crystal  space group  system  theory  remark  energy to give off Cl2 [eV per molecule]
CdClF  P2$_1$3, No. 198  species: Cl2, start: crystal  r2SCAN  the crystal is unstable  3.99